Crystal; Space group; System; Method; Mean distance from Y to its 6 nearest neighbours [Å]
orthorhombic La₂Y₂GePTe₂; Cmm2; superlattice with 2/2 periodicity; DFT-r2SCAN; 3.040